One NH3 molecule in sp²-hybridized amorphous BN (static structure, most stable location in one simulation box, center-to-nearest-atom distance in undisturbed glass: 2.07 Å, shortest contact: N···B 1.62 Å) was studied in r2SCAN+rVV10 (remark: the glass is a bond-switching model; for the intact gas, which may also react with the glass), where its harmonic wavenumber of the guest with the glass held still (7th highest mode) equals 940 cm-1, its harmonic wavenumber of the guest with the glass held still (8th highest mode) equals 900 cm-1, its harmonic wavenumber of the guest with the glass held still (9th highest mode) equals 500 cm-1, its harmonic wavenumber of the guest with the glass held still (10th highest mode) equals 360 cm-1, its harmonic wavenumber of the guest with the glass held still (11th highest mode) equals 330 cm-1 and its harmonic wavenumber of the guest with the glass held still (12th highest mode) equals 250 cm-1.
Within PBEsol, polar orthorhombic (Pca21) Hf0.5Zr0.5O2 with Lu on 3.12% of the cation sites and Ta on 3.12% of the cation sites (zero stress, single Hf15Zr15LuTaO64 SQS, homogeneous polarization switching via Pbcm, O ions crossing the cation planes) (remark: the same calculation in r2SCAN+rVV10 missed its lab check; real films switch at far lower fields) is found to have an intrinsic coercive field from the path's steepest slope (forward) of 16.8 MV/cm and an intrinsic coercive field from the path's steepest slope (backward) of 17.1 MV/cm.
Within ωB97X-D3(BJ), gaseous MoO2EtCl⁻ (doublet, anion of: chloro(ethyl)dioxomolybdenum) is found to have a Hirshfeld spin population on the ethyl ligand of 0.05 and a Hirshfeld spin population on the Cl atom of 0.08.
Within r2SCAN, an In atom (neighbours O at 2.12, 2.19, 2.19, 2.21 and 2.28 Å; H at 1.79 Å; nearest metal Ga at 2.96 Å; 1.79 Å from the defect) at interstitial H (charge -1; as H on metal; nearest metals In at 1.8 Å, In at 1.8 Å, Ga at 2.7 Å, Ga at 3.1 Å and In at 3.2 Å) in InGaZnO4 (amorphous) (remark: such values missed their lab check, which had only other elements; a learned potential made the glass; usually not the lowest form at this charge) is found to have a quadrupole coupling C_Q of ¹¹⁵In of -199 MHz and a field-gradient asymmetry η of 0.65.
The reaction GaH(g) + H* → GaH2* (insertion in a surface bond) at a surface In atom on H-covered InN(0001) (H on three top atoms in four, 1.30 nm² cell) was studied in transition-state theory on rev-vdW-DF2//r2SCAN+rVV10 (remark: not checked against measurements), where its log10 of the rate constant of crossing the barrier in s⁻¹ (from the adsorbed state, 400 °C) equals 6.4, its log10 of the rate constant of crossing the barrier in s⁻¹ (from the adsorbed state, 550 °C) equals 7.6 and its log10 of the rate constant of crossing the barrier in s⁻¹ (from the adsorbed state, 700 °C) equals 8.4.
Within r2SCAN+rVV10, a 4-atom Ir cluster on bare ZrN(100) (lowest heaped or upright form) is found to have a shortest Ir-Ir distance within the cluster of 2.44 Å, a shortest distance to a surface N atom of 1.99 Å, a net Bader charge on the cluster of -2.34 e, a net Hirshfeld spin moment on the cluster of 0.0 μB and an adhesion energy against the free cluster frozen in this shape (positive if bound) of 14.60 eV.
A free-standing [100] NW (diameter 0.81 nm) of NbAs [I4_1md] (10-atom Nb5As5 repeat unit) was studied in RPBE on rescaled r2SCAN geometries (remark: not checked against measurements), where its excess energy over the bulk crystal (0 K) equals 0.691 eV/atom and its excess energy per nominal surface area (0 K) equals 1.24 J/m².
the vapor-phase abstraction reaction of WCl6 with hydrogen atoms producing WCl5 and HCl was studied in transition-state theory with Eckart tunneling on ωB97M-V//ωB97X-D3(BJ) (remark: not checked against measurements; a lower saddle may exist; strong spin-orbit coupling is left out), where its log10 of the reaction probability per collision (100 °C, high-pressure limit) equals -2.2, its log10 of the reaction probability per collision (200 °C, high-pressure limit) equals -1.9, its log10 of the reaction probability per collision (300 °C, high-pressure limit) equals -1.7 and its log10 of the reaction probability per collision (400 °C, high-pressure limit) equals -1.6.
Within PBE0-D3(BJ)//ωB97X-D3(BJ), the gas-phase dissociative ionization e⁻ + Ni(CO)2(N2) → Ni(CO)2 + N2⁺ + 2 e⁻ (remark: not checked against measurements) is found to have a thermochemical threshold energy at 0 K of 16.37 eV.
One H2 molecule in amorphous phase of MgSiO3 (lowest-energy solute site in one amorphous cell, centred 2.22 Å from the nearest atom of the solute-free host, minimum solute–host separation r(H–Mg) = 2.21 Å) was studied in rev-vdW-DF2 on r2SCAN+rVV10 geometries (remark: not checked against measurements; a learned potential made the glass), where its solution energy (from the free gas, negative if bound) equals -0.08 eV.
The reaction O-H* + ZrCl4 → O-ZrCl3* + HCl (first ligand exchange) on hydroxylated α-Al2O3(0001), with 15.3 bridging OH per nm² (1.37 nm² cell) was studied in HSE06-D3(BJ)//r2SCAN+rVV10 (remark: r2SCAN+rVV10 missed its lab check on barriers), where its activation barrier (from the adsorbed state) equals 1.20 eV and its transition-state energy (relative to the separated reactants) equals -1.77 eV.
A Ca-on-Ga substitution in GaAs was studied in DD-RSH-CAM, where its distance from the Ca atom to its nearest neighbour, As (charge +1) equals 2.78 Å, its displacement of the Ca atom from the lattice site (charge +1) equals 1.14 Å, its distance from the Ca atom to its nearest neighbour, As (charge 0) equals 2.69 Å, its displacement of the Ca atom from the lattice site (charge 0) equals 0.80 Å, its distance from the Ca atom to its nearest neighbour, As (charge -1) equals 2.65 Å and its displacement of the Ca atom from the lattice site (charge -1) equals 0.32 Å.
a free-standing HfO2 slab (parent phase: polar orthorhombic Pca21, orientation: (100), cation layers: 6) (top and bottom surfaces each with 4 adsorbed H2O per 25 Å² cell, polar direction c) was studied in PBEsol on r2SCAN+rVV10 geometries (remark: not checked against measurements; some molecules are loosely bound and turn easily; sensitive to the arrangement of H), where its magnitude of the difference between its faces' vacuum levels equals 0.00 eV.
Within transition-state theory on rev-vdW-DF2//r2SCAN+rVV10, the etch step *WOCl3 + *Cl → WOCl4(g) (the W is an adatom, and takes Cl from the terrace) on W(110) bearing 5.3 terrace Cl per nm² (surface unit cell of 1.13 nm²) (remark: not checked against measurements; the products lie above the transition state) is found to have a log10 of the rate constant of crossing the barrier in s⁻¹ (25 °C) of 0.8, a log10 of the rate constant of crossing the barrier in s⁻¹ (250 °C) of 5.9 and a log10 of the rate constant of crossing the barrier in s⁻¹ (600 °C) of 8.6.
Within LAK + Landauer transport, the bcc Mo(110) / 7 atomic planes of N-terminated WC-type TaN(0001) / bcc Mo(110) junction (listed from the bottom up, matched at 15:14:15 surface cells, strained by up to 0.9%, close-packed rows parallel) (remark: the same calculation in r2SCAN missed its lab check on sharp joins of pure metals; an idealized interface) is found to have a specific resistance of 30.2 fΩ m², a mean electron reflection probability of 97.1 % and a Landauer conductance per area of 0.03216 ×10¹⁵ S/m².
Within PBEsol, substitutional Au in Ag (remark: this method missed its lab check) is found to have a relaxation volume of 0.2 Å³, a slope of the formation energy with tensile biaxial strain in the (111) plane of -2 meV/% and a slope of the formation energy with tensile strain under uniaxial stress along [100] of 0 meV/%.